Calculated properties

r²SCAN predicts that Mg4IrAuIn2 in P-6m2 has a ΔE_f of -0.38 eV per atom.
GGA-PBEsol gives Cu3AgBr4 in P-43m a ΔE_f of -0.34 eV per atom.
SCAN+rVV10 gives Hg2SeS in P1 a ΔE_f of -0.21 eV per atom.
optB88-vdW predicts that W5MoN6 in P-62m (remark: doubtful: it includes the strain energy of another functional's geometry) has a ΔE_f of -0.31 eV per atom.
HSE gives ScCuIn in F-43m a ΔE_f of -0.30 eV per atom.
DFT-LDA gives SrZn2AlSi in Imm2 a ΔE_f of -0.40 eV per atom.
HSE gives V2CGa MAX phase (remark: doubtful: it includes the strain energy of another functional's geometry) a ΔE_f of -0.64 eV per atom.
r²SCAN predicts that CsNaZn2Sb2 in P-3m1 has a ΔE_f of -0.47 eV per atom.
SevenNet-0+D3(BJ) (machine-learned potential) gives ZnBi2Te in R3m a ΔE_f of -0.06 eV per atom.
DFT-LDA predicts that InGa5P6 in Pmm2 (remark: doubtful: it includes the strain energy of another functional's geometry) has a ΔE_f of -0.35 eV per atom.
HSE predicts that Zr6FeIn2 in P-62m has a ΔE_f of -0.12 eV per atom.
DFT-LDA predicts that PtSiS3 in C2/m (remark: doubtful: it includes the strain energy of another functional's geometry) has a ΔE_f of -0.64 eV per atom.